{"formula": "tetragonal TaFeBa2O6", "sg": "P4/mmm", "case": "+3% shear strain between [001] and [110]", "xc": "LDA+U", "N(E) within ~0.2 eV of E_F [states/eV per atom]": 0.045, "spin polarization near E_F [%]": 26.91, "largest atomic spin magnetic moment [μB]": 4.138}
{"formula": "α-Ga", "case": "-2.4% biaxial strain in the (001) plane", "xc": "RPBE", "min. optical phonon freq. at Γ (imag. as negative) [1/cm]": 58.31}
{"formula": "cubic Fe2Ta", "sg": "Fd-3m", "xc": "PBEsol", "ρ [g/cc]": 12.93, "average nearest-neighbour interatomic distance [Å]": 2.505, "a [Å]": 6.698, "⟨d_NN⟩ (Ta site, 16-fold coordination) [Å]": 2.808}
{"formula": "monoclinic Co8Si3Ge", "sg": "Pm", "case": "spins alternating (010) planes", "xc": "LDA", "N(E) within ~0.4 eV of E_F [states/eV per atom]": 1.077, "largest atomic spin magnetic moment [μB]": 0.002}
{"formula": "orthorhombic Al4Co2MoW", "sg": "Pmm2", "case": "-1% biaxial strain in the (001) plane", "xc": "PET-OMat-S (machine-learned potential)", "remark": "not the ground state", "mean atomic volume [Å^3/atom]": 14}
{"formula": "rhombohedral BiSr3NaO6", "sg": "R-3c", "case": "-1.2% uniaxial strain along [1-100]", "xc": "MACE-MPA-0 (machine-learned potential)", "elastic strain energy [meV/atom]": 0.675, "uniaxial stress (+ tensile, − compressive) [GPa]": -1.142}
{"formula": "HfSi3CGe3", "sg": "Pmm2", "case": "-2% biaxial strain in the (100) plane", "xc": "PBEsol", "longest Hf bond length in the first coordination shell [Å]": 2.168, "lattice strain perpendicular to the (100) planes [%]": 1.563}
{"formula": "orthorhombic Zr2NTe", "sg": "Pmm2", "case": "-3% biaxial strain in the (100) plane", "xc": "PBE", "longest Zr bond length in the first coordination shell [Å]": 2.456, "lattice strain perpendicular to the (100) planes [%]": 1.148}